Relaxed structures from a DFT study of Cl substituting for Al at the coincidence interface of Al-terminated θ-CuAl2(001) with N-terminated WC-type TaN(0001)

They can include metastable forms and reference structures, such as a clean host or a free molecule. Learned potentials proposed many of the starting structures, and made any amorphous part.

A slab (Al69ClCu35N60Ta45), relaxed in r2SCAN with the first 48 atoms held:
210
Lattice="6.0007 6.0007 0 -12.0015 6.0007 0 0 0 35.67" pbc="T T F"
Ta 0.441 1.294 13.439
Ta 2.414 3.296 13.401
Ta -6.003 5.741 13.444
Ta -8.792 6.501 13.379
Ta -3.972 7.672 13.428
Ta -4.737 10.483 13.443
Ta -2.379 2.1 13.466
Ta -5.167 2.895 13.484
Ta -0.363 4.107 13.478
Ta -3.17 4.881 13.535
Ta 4.445 5.267 13.467
Ta 1.62 6.073 13.479
Ta -1.151 6.881 13.515
Ta -6.811 8.509 13.485
Ta -2.006 9.705 13.464
N 0.851 2.896 14.829
N -1.916 3.66 14.823
N -4.884 4.519 14.79
N -7.643 5.353 14.808
N 0.045 5.705 14.819
N -10.351 6.089 14.806
N -2.757 6.54 14.824
N -5.588 7.357 14.766
N 2.057 7.645 14.844
N -8.462 8.091 14.787
N -3.585 9.213 14.848
N -1.157 0.886 14.882
N 2.834 4.846 14.869
N -6.291 10.122 14.871
N -0.752 8.518 15.038
Al -6.489 4.3 15.822
Al -5.239 8.851 15.843
Al -0.708 2.571 15.868
Al 3.184 6.413 15.864
Al -8.789 6.513 15.942
Al -2.411 8.03 15.896
Al -5.866 11.696 15.854
Al 2.431 3.262 15.98
Cu -4.394 6.072 15.993
Al 0.871 7.958 16.275
Cu -2.256 4.601 16.615
Al 0.235 5.35 16.665
Al -6.303 6.619 17.544
Al -4.516 4.263 17.617
Cu -1.063 0.654 17.703
Cu -2.762 2.56 17.84
Cu -3.429 9.233 17.809
Cu -8.434 8.206 17.868
N -1.25 0.968 6.515
N 0.751 2.969 6.51
N -2.046 3.766 6.535
N -4.841 4.563 6.535
N 2.753 4.971 6.513
N -7.643 5.363 6.508
N -0.045 5.766 6.534
N -10.449 6.167 6.499
N -2.842 6.563 6.536
N -5.645 7.365 6.512
N 1.956 7.767 6.533
N -8.447 8.169 6.498
N -0.841 8.562 6.533
N -3.644 9.365 6.512
N -6.45 10.17 6.506
Ta 0.403 1.316 7.565
Ta -2.394 2.114 7.592
Ta -5.192 2.912 7.6
Ta 2.405 3.318 7.561
Ta -0.393 4.114 7.589
Ta -3.191 4.912 7.605
Ta 4.405 5.317 7.573
Ta -5.994 5.714 7.578
Ta 1.607 6.115 7.591
Ta -8.796 6.516 7.553
Ta -1.191 6.912 7.602
Ta -3.994 7.715 7.578
Ta -6.795 8.516 7.566
Ta -1.993 9.714 7.578
Ta -4.796 10.516 7.564
N -1.177 0.893 9.141
N 0.822 2.896 9.135
N 2.827 4.899 9.14
N -7.568 5.285 9.136
N -10.377 6.09 9.124
N -5.571 7.291 9.14
N -8.372 8.095 9.125
N -3.567 9.287 9.14
N -6.373 10.092 9.134
N -1.975 3.694 9.162
N -4.768 4.488 9.163
N 0.027 5.695 9.161
N -2.766 6.486 9.165
N 2.027 7.694 9.161
N -0.768 8.487 9.162
Ta 0.423 1.292 10.542
Ta 2.426 3.295 10.535
Ta -8.774 6.49 10.525
Ta -6.774 8.494 10.547
Ta -4.773 10.489 10.542
Ta -2.374 2.093 10.571
Ta -5.172 2.892 10.581
Ta -0.375 4.094 10.568
Ta -3.172 4.889 10.588
Ta 4.429 5.293 10.554
Ta -5.972 5.692 10.555
Ta 1.628 6.094 10.569
Ta -1.17 6.891 10.585
Ta -3.97 7.686 10.554
Ta -1.968 9.687 10.557
N -1.175 0.89 11.993
N 0.82 2.891 11.978
N -1.98 3.698 12.025
N -4.779 4.498 12.026
N 2.835 4.899 11.992
N -7.58 5.293 11.98
N 0.025 5.701 12.019
N -10.387 6.095 11.968
N -2.764 6.479 12.026
N -5.591 7.309 11.982
N 2.022 7.7 12.018
N -8.379 8.103 11.964
N -0.774 8.499 12.023
N -3.571 9.291 11.986
N -6.373 10.095 11.997
Cu -10.68 7.273 17.729
Cu 2.137 6.409 18.076
Cu -0.409 3.407 18.16
Cu -6.922 3.84 18.227
Cu -6.063 9.094 18.194
Cu -3.803 6.686 18.265
Al -8.775 5.515 18.514
Al 3.868 4.627 18.904
Al -2.368 4.736 19.242
Al -1.706 7.654 19.263
Al -5.494 11.418 19.304
Al 0.267 5.662 19.519
Al 1.705 2.978 19.564
Al -4.474 2.543 19.697
Al -1.479 1.482 19.808
Al -5.57 5.427 19.822
Al -7.29 7.445 19.9
Al -4.362 8.616 19.938
Cu -9.599 6.645 20.52
Cu -0.566 3.582 20.623
Cu 2.413 6.378 20.574
Cu -6.571 3.371 20.723
Cu -3.51 6.412 20.748
Cu -6.502 9.562 20.709
Al -7.614 5.453 21.824
Al 4.5 5.537 21.795
Al 0.43 1.474 21.856
Al -2.688 2.565 21.898
Al 1.425 4.465 21.906
Al -1.506 5.527 21.934
Al -4.498 10.498 21.927
Al -5.649 7.382 22.049
Al 0.377 7.41 21.967
Al -2.594 8.505 21.99
Al -8.64 8.571 21.951
Al -4.555 4.381 22.058
Cu -0.56 3.464 23.042
Cu -9.576 6.494 23.08
Cu -3.56 6.455 23.148
Cu 2.394 6.47 23.085
Cu -6.612 3.468 23.177
Cu -6.572 9.515 23.218
Al -1.57 1.47 24.008
Al 3.225 4.368 23.968
Al -2.641 4.346 24.182
Al -8.649 4.507 24.239
Al 0.369 5.42 24.233
Al -7.585 7.366 24.246
Al -5.622 11.607 24.179
Al -4.632 2.425 24.347
Al -1.556 7.418 24.334
Al -4.55 8.52 24.275
Al 1.455 2.342 24.437
Al -5.625 5.485 24.392
Cu -6.647 3.415 25.646
Cu -0.518 3.367 25.557
Cu -3.611 6.52 25.576
Al -6.89 9.679 25.765
Al 2.559 6.29 25.851
Cu -2.839 2.677 26.108
Cu -5.87 7.451 26.212
Cu 2.545 3.912 26.283
Al -0.803 0.944 26.375
Al -10.078 5.695 26.462
Al -3.056 9.169 26.552
Cu 0.353 5.398 26.704
Cu -8.373 7.642 26.669
Al -4.658 4.402 26.829
Al -2.06 4.99 26.761
Al -7.318 5.465 26.9
Cu -1.506 7.341 26.891
Cu 1.24 1.986 27.035
Cu 0.979 7.825 26.999
Al -5.303 9.68 27.944
Al 4.263 5.04 28.003
Al -3.94 6.948 28.007
Al -0.439 3.327 28.189
Al -0.691 9.141 28.33
Al -2.758 1.704 28.47
Al 2.756 2.919 28.72
Al -6.778 7.607 28.715
Al 0.389 0.475 28.771
Al 1.74 5.436 28.752
Al -0.873 6.082 28.958
Al -3.066 4.361 29.242
Al -5.644 5.296 29.337
Cl -11.049 6.531 30.83

A slab (Al69ClCu35N60Ta45), relaxed in r2SCAN with the first 48 atoms held:
210
Lattice="6.0007 6.0007 0 -12.0015 6.0007 0 0 0 35.67" pbc="T T F"
Ta 0.441 1.294 13.439
Ta 2.414 3.296 13.401
Ta -6.003 5.741 13.444
Ta -8.792 6.501 13.379
Ta -3.972 7.672 13.428
Ta -4.737 10.483 13.443
Ta -2.379 2.1 13.466
Ta -5.167 2.895 13.484
Ta -0.363 4.107 13.478
Ta -3.17 4.881 13.535
Ta 4.445 5.267 13.467
Ta 1.62 6.073 13.479
Ta -1.151 6.881 13.515
Ta -6.811 8.509 13.485
Ta -2.006 9.705 13.464
N 0.851 2.896 14.829
N -1.916 3.66 14.823
N -4.884 4.519 14.79
N -7.643 5.353 14.808
N 0.045 5.705 14.819
N -10.351 6.089 14.806
N -2.757 6.54 14.824
N -5.588 7.357 14.766
N 2.057 7.645 14.844
N -8.462 8.091 14.787
N -3.585 9.213 14.848
N -1.157 0.886 14.882
N 2.834 4.846 14.869
N -6.291 10.122 14.871
N -0.752 8.518 15.038
Al -6.489 4.3 15.822
Al -5.239 8.851 15.843
Al -0.708 2.571 15.868
Al 3.184 6.413 15.864
Al -8.789 6.513 15.942
Al -2.411 8.03 15.896
Al -5.866 11.696 15.854
Al 2.431 3.262 15.98
Cu -4.394 6.072 15.993
Al 0.871 7.958 16.275
Cu -2.256 4.601 16.615
Al 0.235 5.35 16.665
Al -6.303 6.619 17.544
Al -4.516 4.263 17.617
Cu -1.063 0.654 17.703
Cu -2.762 2.56 17.84
Cu -3.429 9.233 17.809
Cu -8.434 8.206 17.868
N -1.25 0.968 6.515
N 0.751 2.969 6.51
N -2.046 3.766 6.535
N -4.841 4.563 6.534
N 2.753 4.971 6.513
N -7.643 5.362 6.508
N -0.045 5.766 6.534
N -10.449 6.167 6.499
N -2.842 6.562 6.536
N -5.645 7.365 6.512
N 1.956 7.767 6.533
N -8.447 8.169 6.498
N -0.841 8.562 6.533
N -3.644 9.365 6.512
N -6.45 10.17 6.506
Ta 0.403 1.315 7.564
Ta -2.394 2.114 7.592
Ta -5.192 2.912 7.6
Ta 2.405 3.318 7.561
Ta -0.393 4.114 7.589
Ta -3.191 4.912 7.605
Ta 4.405 5.317 7.573
Ta -5.994 5.714 7.578
Ta 1.607 6.115 7.591
Ta -8.796 6.516 7.553
Ta -1.191 6.912 7.602
Ta -3.994 7.715 7.578
Ta -6.795 8.516 7.566
Ta -1.992 9.714 7.578
Ta -4.796 10.516 7.564
N -1.177 0.893 9.141
N 0.822 2.896 9.135
N 2.827 4.899 9.139
N -7.568 5.285 9.136
N -10.377 6.09 9.124
N -5.571 7.291 9.14
N -8.372 8.095 9.124
N -3.567 9.287 9.14
N -6.373 10.092 9.134
N -1.975 3.694 9.162
N -4.768 4.488 9.163
N 0.027 5.695 9.161
N -2.766 6.486 9.165
N 2.027 7.694 9.161
N -0.768 8.487 9.161
Ta 0.423 1.292 10.541
Ta 2.426 3.295 10.535
Ta -8.775 6.49 10.525
Ta -6.774 8.494 10.546
Ta -4.773 10.489 10.542
Ta -2.374 2.093 10.57
Ta -5.172 2.892 10.581
Ta -0.375 4.093 10.568
Ta -3.172 4.889 10.588
Ta 4.429 5.293 10.554
Ta -5.972 5.692 10.555
Ta 1.628 6.094 10.569
Ta -1.17 6.891 10.585
Ta -3.97 7.686 10.554
Ta -1.968 9.687 10.557
N -1.175 0.89 11.993
N 0.82 2.891 11.978
N -1.981 3.698 12.025
N -4.779 4.498 12.026
N 2.835 4.899 11.992
N -7.58 5.293 11.98
N 0.025 5.701 12.019
N -10.387 6.095 11.968
N -2.763 6.479 12.026
N -5.59 7.309 11.982
N 2.022 7.7 12.018
N -8.379 8.103 11.964
N -0.774 8.499 12.023
N -3.571 9.291 11.986
N -6.373 10.095 11.997
Cu -10.676 7.279 17.736
Cu 2.141 6.405 18.084
Cu -0.403 3.403 18.159
Cu -6.925 3.841 18.224
Cu -6.057 9.094 18.197
Cu -3.806 6.688 18.259
Al -8.774 5.517 18.51
Al 3.879 4.627 18.884
Al -2.362 4.734 19.23
Al -1.7 7.65 19.244
Al -5.492 11.426 19.301
Al 0.266 5.665 19.531
Al 1.717 3 19.569
Al -4.472 2.523 19.692
Al -1.497 1.473 19.809
Al -5.582 5.428 19.815
Al -7.293 7.449 19.895
Al -4.351 8.623 19.938
Cu -9.599 6.655 20.508
Cu -0.563 3.574 20.614
Cu 2.411 6.361 20.597
Cu -6.57 3.364 20.714
Cu -3.51 6.409 20.727
Cu -6.494 9.566 20.704
Al 0.419 1.463 21.843
Al -7.614 5.455 21.822
Al 4.492 5.522 21.807
Al -2.703 2.551 21.9
Al 1.438 4.453 21.948
Al -1.512 5.525 21.913
Al -4.489 10.493 21.93
Al -4.557 4.372 22.043
Al -5.651 7.384 22.033
Al 0.375 7.403 21.975
Al -2.59 8.499 21.981
Al -8.632 8.591 21.958
Cu -0.583 3.459 23.013
Cu -9.584 6.503 23.055
Cu -3.563 6.458 23.117
Cu 2.385 6.469 23.115
Cu -6.627 3.456 23.168
Cu -6.556 9.512 23.207
Al -1.572 1.466 24.023
Al 3.329 4.408 24.048
Al -2.659 4.342 24.172
Al -8.671 4.524 24.249
Al 0.314 5.44 24.215
Al -7.606 7.391 24.217
Al -5.586 11.591 24.205
Al 1.468 2.448 24.323
Al -5.657 5.476 24.31
Al -1.576 7.415 24.349
Al -4.55 8.518 24.264
Al -4.649 2.445 24.37
Cu -0.567 3.368 25.5
Cu -3.619 6.52 25.537
Cu -6.717 3.416 25.637
Al 2.499 6.32 25.82
Al -6.716 9.647 25.877
Cu -5.9 7.299 26.11
Cu -2.856 2.696 26.21
Al -0.819 0.846 26.372
Cu 2.68 3.965 26.365
Al -10.15 5.718 26.564
Cu -8.36 7.668 26.645
Al -3.164 9.195 26.564
Al -4.72 4.483 26.725
Al -2.061 5.038 26.706
Cu 0.367 5.371 26.69
Cu 1.221 2.085 26.829
Al -7.41 5.458 26.904
Cu -1.555 7.388 26.973
Cu 0.939 7.851 27.002
Al -3.931 6.975 27.981
Al -0.539 3.325 28.105
Al 4.461 4.867 28.215
Al -0.689 9.223 28.318
Al -2.639 1.52 28.505
Al -6.662 7.927 28.504
Al -4.889 9.955 28.602
Al 2.688 2.784 28.729
Al 1.812 5.331 28.685
Al 0.309 0.78 28.776
Al -0.847 6.005 28.939
Al -3.198 4.173 29.059
Al -5.693 5.442 29.249
Cl -3.787 10.002 30.462

A slab (Al69ClCu35N60Ta45), relaxed in r2SCAN with the first 48 atoms held:
210
Lattice="6.0007 6.0007 0 -12.0015 6.0007 0 0 0 35.67" pbc="T T F"
Ta 0.441 1.294 13.439
Ta 2.414 3.296 13.401
Ta -6.003 5.741 13.444
Ta -8.792 6.501 13.379
Ta -3.972 7.672 13.428
Ta -4.737 10.483 13.443
Ta -2.379 2.1 13.466
Ta -5.167 2.895 13.484
Ta -0.363 4.107 13.478
Ta -3.17 4.881 13.535
Ta 4.445 5.267 13.467
Ta 1.62 6.073 13.479
Ta -1.151 6.881 13.515
Ta -6.811 8.509 13.485
Ta -2.006 9.705 13.464
N 0.851 2.896 14.829
N -1.916 3.66 14.823
N -4.884 4.519 14.79
N -7.643 5.353 14.808
N 0.045 5.705 14.819
N -10.351 6.089 14.806
N -2.757 6.54 14.824
N -5.588 7.357 14.766
N 2.057 7.645 14.844
N -8.462 8.091 14.787
N -3.585 9.213 14.848
N -1.157 0.886 14.882
N 2.834 4.846 14.869
N -6.291 10.122 14.871
N -0.752 8.518 15.038
Al -6.489 4.3 15.822
Al -5.239 8.851 15.843
Al -0.708 2.571 15.868
Al 3.184 6.413 15.864
Al -8.789 6.513 15.942
Al -2.411 8.03 15.896
Al -5.866 11.696 15.854
Al 2.431 3.262 15.98
Cu -4.394 6.072 15.993
Al 0.871 7.958 16.275
Cu -2.256 4.601 16.615
Al 0.235 5.35 16.665
Al -6.303 6.619 17.544
Al -4.516 4.263 17.617
Cu -1.063 0.654 17.703
Cu -2.762 2.56 17.84
Cu -3.429 9.233 17.809
Cu -8.434 8.206 17.868
N -1.25 0.968 6.515
N 0.751 2.969 6.51
N -2.046 3.766 6.535
N -4.841 4.563 6.535
N 2.753 4.971 6.513
N -7.643 5.362 6.508
N -0.045 5.766 6.534
N -10.449 6.167 6.499
N -2.842 6.562 6.536
N -5.645 7.365 6.513
N 1.956 7.767 6.533
N -8.447 8.169 6.498
N -0.841 8.562 6.533
N -3.643 9.365 6.512
N -6.45 10.17 6.506
Ta 0.403 1.316 7.564
Ta -2.394 2.114 7.592
Ta -5.192 2.912 7.6
Ta 2.405 3.318 7.561
Ta -0.393 4.114 7.589
Ta -3.191 4.912 7.605
Ta 4.405 5.317 7.573
Ta -5.994 5.714 7.578
Ta 1.607 6.115 7.591
Ta -8.796 6.516 7.553
Ta -1.191 6.912 7.603
Ta -3.994 7.715 7.579
Ta -6.795 8.516 7.566
Ta -1.992 9.714 7.578
Ta -4.796 10.515 7.564
N -1.177 0.893 9.141
N 0.822 2.896 9.135
N 2.827 4.899 9.14
N -7.568 5.285 9.136
N -10.377 6.09 9.124
N -5.57 7.291 9.14
N -8.372 8.095 9.125
N -3.567 9.287 9.14
N -6.373 10.092 9.134
N -1.975 3.694 9.162
N -4.768 4.488 9.163
N 0.027 5.695 9.161
N -2.766 6.486 9.165
N 2.027 7.694 9.161
N -0.768 8.487 9.162
Ta 0.423 1.292 10.541
Ta 2.426 3.294 10.535
Ta -8.775 6.49 10.525
Ta -6.774 8.494 10.547
Ta -4.773 10.489 10.542
Ta -2.374 2.093 10.57
Ta -5.172 2.892 10.581
Ta -0.375 4.093 10.568
Ta -3.172 4.889 10.588
Ta 4.429 5.293 10.554
Ta -5.971 5.692 10.555
Ta 1.628 6.094 10.569
Ta -1.17 6.891 10.585
Ta -3.97 7.686 10.554
Ta -1.968 9.687 10.557
N -1.175 0.89 11.993
N 0.82 2.891 11.977
N -1.981 3.698 12.025
N -4.779 4.498 12.026
N 2.835 4.899 11.992
N -7.58 5.293 11.98
N 0.025 5.701 12.018
N -10.387 6.095 11.968
N -2.763 6.479 12.026
N -5.59 7.309 11.982
N 2.022 7.7 12.018
N -8.379 8.103 11.964
N -0.774 8.499 12.023
N -3.571 9.291 11.986
N -6.373 10.095 11.997
Cu -10.684 7.278 17.718
Cu 2.164 6.396 18.087
Cu -0.382 3.385 18.163
Cu -6.935 3.87 18.21
Cu -3.802 6.685 18.243
Cu -6.059 9.1 18.206
Al -8.795 5.525 18.526
Al 3.881 4.606 18.92
Al -2.336 4.737 19.213
Al -1.688 7.647 19.192
Al -5.502 11.44 19.355
Al 0.286 5.645 19.518
Al 1.737 2.937 19.619
Al -4.422 2.508 19.7
Al -1.505 1.469 19.809
Al -5.582 5.442 19.805
Al -7.321 7.45 19.911
Al -4.353 8.6 19.934
Cu -0.538 3.565 20.616
Cu 2.421 6.323 20.599
Cu -9.586 6.61 20.585
Cu -6.533 3.344 20.666
Cu -3.496 6.399 20.696
Cu -6.478 9.54 20.737
Al 0.417 1.439 21.848
Al -7.612 5.425 21.8
Al 4.478 5.487 21.819
Al -2.68 2.53 21.913
Al -1.499 5.527 21.896
Al -2.546 8.478 21.926
Al -4.524 4.362 21.999
Al 1.479 4.429 21.98
Al -5.652 7.361 22.029
Al 0.398 7.393 21.962
Al -4.464 10.467 21.951
Al -8.614 8.537 22.062
Cu -0.576 3.471 23.004
Cu -6.574 3.457 23.12
Cu -3.552 6.456 23.093
Cu 2.397 6.457 23.127
Cu -9.588 6.469 23.184
Cu -6.535 9.465 23.254
Al -1.623 1.531 24.089
Al 3.391 4.435 24.142
Al -5.738 11.631 24.12
Al -8.588 4.442 24.186
Al -2.643 4.364 24.162
Al 0.323 5.485 24.236
Al -4.504 8.487 24.227
Al 1.45 2.505 24.261
Al -5.601 5.505 24.278
Al -1.568 7.439 24.303
Al -4.611 2.453 24.356
Al -7.593 7.422 24.415
Cu -0.534 3.409 25.466
Cu -3.558 6.503 25.539
Cu -6.638 3.385 25.595
Al 2.548 6.386 25.862
Al -6.53 9.773 25.986
Al -9.958 6.051 26.085
Cu -2.82 2.747 26.227
Cu -5.675 7.422 26.329
Al -0.685 0.95 26.424
Cu 2.981 4.109 26.539
Al -7.296 5.536 26.483
Al -3.239 9.181 26.461
Al -1.923 5.09 26.63
Cu 0.537 5.288 26.727
Cu 1.341 2.35 26.753
Al -4.658 4.475 26.787
Cu -1.533 7.459 26.951
Cu -8.152 7.745 26.957
Cu 0.958 7.893 27.161
Al -0.505 3.36 28.111
Al -3.764 6.794 28.088
Al -6.926 3.487 28.193
Al 4.632 5.07 28.346
Al -4.745 10.313 28.377
Al -2.604 1.625 28.525
Al -6.363 8.223 28.655
Al 0.748 0.935 28.764
Al 2.755 2.915 28.836
Al 1.905 5.438 28.756
Al -8.509 5.886 28.84
Al -0.78 6.065 28.88
Al -3.015 4.229 29.016
Cl -6.848 6.647 30.379
